Computed values

Crystal  Symmetry  System  Theory  Calculated Eg^dir [eV]
GaNaSe2  I-42d, tetragonal  -  HSE  2.820
AlBN2  Pmn21, orthorhombic  -  r²SCAN  5.170
HfTi2GeO8  Immm  -  HSE  3.439
Cd3MgTe4  Pmm2, orthorhombic  +3.6% shear strain between [001] and [010]  rev-vdW-DF2  0.869